Calculated properties

PET-MAD-S 1.6 (machine-learned potential) gives Be3Zn2CdSe3Te3 (space group Cm) a softest optical mode frequency at q = 0 (negative if unstable) of 57.50 cm-1.

MACE-MPA-0 (machine-learned potential) predicts that Co<sub>12</sub>FePt<sub>3</sub> (space group P4/mmm) has a softest optical mode frequency at q = 0 (negative if unstable) of 66.24 cm-1.

EAM (force field) gives Cu<sub>2</sub>Pd<sub>5</sub> (space group C2/m) a softest optical mode frequency at q = 0 (negative if unstable) of 96.27 cm-1.

PET-OMat-S+D3(BJ) (machine-learned potential) gives SSb<sub>2</sub>SeTe (space group C2/m) a softest optical mode frequency at q = 0 (negative if unstable) of 42.06 cm-1.

PBEsol predicts that AgMgNi<sub>2</sub>Sc<sub>4</sub> (space group R-3m) has a softest optical mode frequency at q = 0 (negative if unstable) of 38.85 cm-1.

PET-OMat-S (machine-learned potential) predicts that Nb<sub>4</sub>V (space group I4/m) has a softest optical mode frequency at q = 0 (negative if unstable) of 119.7 cm-1.

PET-OMat-S (machine-learned potential) gives Cd7Cu (space group Fmmm) a softest optical mode frequency at q = 0 (negative if unstable) of 22.87 cm-1.

MACE-MPA-0 (machine-learned potential) predicts that CoNiPdSi<sub>6</sub> (space group P3m1) has a softest optical mode frequency at q = 0 (negative if unstable) of 50.74 cm-1.

PET-OMAD-S (machine-learned potential) predicts that ordered ZnS<sub>0.5</sub>Te<sub>0.5</sub> (space group R3m) has a softest optical mode frequency at q = 0 (negative if unstable) of 49.59 cm-1.

vdW-DF-C09 gives AsLiSr (space group P6<sub>3</sub>/mmc) a softest optical mode frequency at q = 0 (negative if unstable) of 74.62 cm-1.

PET-OMat-S (machine-learned potential) gives Mn<sub>3</sub>Ni (space group I4/mmm) a softest optical mode frequency at q = 0 (negative if unstable) of 158.1 cm-1.

SevenNet-l3i5 (machine-learned potential) gives Hf2ZrNbO8 (space group C2/m) a softest optical mode frequency at q = 0 (negative if unstable) of 67.14 cm-1.